Calculated properties

Experiment gives SiO2 (amorphous) an ionisation energy of 9.4 eV. When the (100) surface of stishovite (SiO2) (P42/mnm) (6.3 Å film) is calculated with HSE06@PBE, the IP is 10.08 eV.
We ran LDA (VWN) on a (110) slab of CdSr (Pm3̄m, no. 221) (thickness t = 16.9 Å) and found that its density of states N(E) averaged over approximately EF ± 0.2 eV is 0.878 states/eV per atom.
When the (100) surface of WTiO4 (I-4m2) (7.9 Å film) is calculated with PBE, the computed band gap is 0.00 eV.
We ran LDA on a (010) slab of ordered HgS₀.₅Se₀.₂₅Te₀.₂₅ (Cm, no. 8) (thickness t = 6.5 Å) and found that its IP is 5.37 eV.